First-principles data

SnNa₄O₄ (P1̄, #2)
functional: GGA-PBE
density: 3.24 g/cm³
energy above competing phases: 44 meV/atom
cohesive energy: 3.72 eV/atom

Rh₅MnMg₂B₂ (P4/mbm, #127)
functional: r²SCAN
density: 8.28 g/cm³
energy above competing phases: -28 meV/atom
cohesive energy: 5.21 eV/atom
states at Fermi level: 0.30 per eV per atom

Cr₄FeCoS₈ (F4̄3m, #216)
functional: r²SCAN
density: 3.93 g/cm³
cohesive energy: 4.29 eV/atom

Tl₂GeB₂O₆ (R3̄m, #166)
functional: r²SCAN
density: 6.56 g/cm³
energy above competing phases: 84 meV/atom
cohesive energy: 5.26 eV/atom